Simulation summary

* NH<sub>2</sub>/NH-terminated amorphous Si<sub>3</sub>N<sub>4</sub> (4.3 NH<sub>2</sub>/nm², 4.3 NH/nm²), 1-hexyne adsorbed, 1.16 nm² surface unit cell: transition-state theory on ωB97M-V//r2SCAN+rVV10 (remark: not checked against measurements; one patch of a glass that a learned potential made; the slab has a lower form) k<sub>B</sub> T² d ln k<sub>des</sub>/dT for molecular desorption at 250 °C 0.73 eV, log10[k<sub>des</sub>,mol (s⁻¹)] at 150 °C 8.5, log10[k<sub>des</sub>,mol (s⁻¹)] at 250 °C 10.2, log10[k<sub>des</sub>,mol (s⁻¹)] at 350 °C 11.3, log10[k<sub>des</sub>,mol (s⁻¹)] at 450 °C 12.1
* methylated a-SiO<sub>2</sub> (SiOCH model) with 2.8 Si-CH<sub>3</sub> and 1.4 OH per nm², bis(ethylcyclopentadienyl)ruthenium adsorbed on a full inhibitor layer of octylphosphonic acid (bound by OctPO3H2 + OH* → PC8H18O3* + H2O; 0.7 per nm²), 1.45 nm² surface unit cell: transition-state theory on optB88-vdW//r2SCAN+rVV10 (remark: not checked against measurements; one patch of a glass that a learned potential made; the slab may have a lower form; with estimated vibrations) k<sub>B</sub> T² d ln k<sub>des</sub>/dT for molecular desorption at 250 °C 1.09 eV, log10[k<sub>des</sub>,mol (s⁻¹)] at 150 °C 5.3, log10[k<sub>des</sub>,mol (s⁻¹)] at 250 °C 7.8, log10[k<sub>des</sub>,mol (s⁻¹)] at 350 °C 9.4
* bare (0001) face of ruthenium, TiCl4 adsorbed on a full inhibitor layer of aniline (bound by aniline → C6H6N* + ½ H2; 1.9 per nm²), less one molecule per cell,, 1.57 nm² surface unit cell: transition-state theory on r2SCAN+rVV10 (remark: not checked against measurements; with estimated vibrations) k<sub>B</sub> T² d ln k<sub>des</sub>/dT for molecular desorption at 250 °C 3.37 eV, log10(ν<sub>des</sub> / s⁻¹) for desorption of the intact molecule at 250 °C 17.5, log10[k<sub>des</sub>,mol (s⁻¹)] at 150 °C -22.6, log10[k<sub>des</sub>,mol (s⁻¹)] at 250 °C -14.9, log10[k<sub>des</sub>,mol (s⁻¹)] at 350 °C -9.7
* bare (110) face of molybdenum, Mo(CO)6 adsorbed, 1.12 nm² surface unit cell: transition-state theory on optB88-vdW//r2SCAN+rVV10 (remark: not checked against measurements; the adsorbed molecule has a nearly broken bond) k<sub>B</sub> T² d ln k<sub>des</sub>/dT for molecular desorption at 250 °C 4.55 eV, log10[k<sub>des</sub>,mol (s⁻¹)] at 150 °C -34.3, log10[k<sub>des</sub>,mol (s⁻¹)] at 250 °C -23.9, log10[k<sub>des</sub>,mol (s⁻¹)] at 350 °C -16.9, log10[k<sub>des</sub>,mol (s⁻¹)] at 450 °C -11.8